First-principles data

With HISS, we obtain for As on N's site in beta-Si3N4 in P63/m (on the N site with 3 Si neighbours at a mean 1.74 Å, net spin 0 μB at charge 0 and 1 μB at charge -1) (remark: one charge is never the lowest (negative U); such values missed their lab check) a reorganization energy in charge state 0, from the optimized geometry of charge state -1 of 2.01 eV, a S (q = 0, from the q = -1 geometry) of 40, an energy of the effective phonon mode at charge 0, 1D configuration coordinate for the 0/-1 transition of 47 meV, an energy of the effective phonon mode at charge -1, 1D configuration coordinate for the 0/-1 transition of 48 meV and an emission linewidth at 0 K for hole capture by the -1 charge state of 0.78 eV.